Calculated properties

Q: What does r2SCAN meta-GGA give for Al4 Cu1 Y2 Zn3 (space group P-4m2)?
A: The bulk modulus is 89 GPa.

Q: What does r2SCAN+rVV10 give for MgHg2Se2S (space group Cmc21)?
A: The bulk modulus is 55 GPa.

Q: What does r2SCAN meta-GGA give for Mg1 Ni3 Sn4 Sr2 (space group P-4m2)?
A: The bulk modulus is 70 GPa.

Task: estimate the r2SCAN meta-GGA result for Ti2Ge3Si (space group C2221).
Answer: bulk modulus 128 GPa

Q: What does r2SCAN+rVV10 give for W3MoSe2S6 (space group P3m1)?
A: The bulk modulus is 58 GPa.

Task: estimate the r2SCAN meta-GGA result for HoAl (space group Pbcm).
Answer: bulk modulus 70 GPa

Task: estimate the r2SCAN+U result for Ag2CoPdF6 (space group P-1).
Answer: bulk modulus 55 GPa

Task: estimate the r2SCAN meta-GGA result for V4Zn2CN (space group P-3m1).
Answer: bulk modulus 171 GPa

Task: estimate the r2SCAN meta-GGA result for Au1 Ca1 Pt1 Sr1 (space group Amm2).
Answer: bulk modulus 55 GPa

Q: What does r2SCAN meta-GGA give for Mg3AuGa3Ge2 (space group P-62m)?
A: The bulk modulus is 73 GPa.

Task: estimate the r2SCAN meta-GGA result for La5Cu4P4O4Cl2 (space group I4/mmm).
Answer: bulk modulus 86 GPa

Q: What does r2SCAN meta-GGA give for Ba1 Pt1 Rh1 (space group Imma)?
A: The bulk modulus is 113 GPa.